Computed values

RuSi4P4 (space group P1), Te substituting for P (site 4 of 4), 1 in 24 by PET-MAD-S 1.6 (machine-learned potential) → substitutional energy 1.78 eV
Sr2Ru2O7 (space group I41/amd), N incorporated on the O sublattice (next to 4 Sr), 1 of 28 replaced by DFT-PBEsol → substitutional energy 5.43 eV
Rh2Ni2AsP (space group P4mm), Cu incorporated on the Rh sublattice (next to 1 P), 1 of 8 replaced by DFT-HSE06 → substitutional energy 2.23 eV
Zn4S3Se (space group Cm), Br substituting for S (site 1 of 6), 1 in 12 by DFT-r2SCAN → substitutional energy 2.28 eV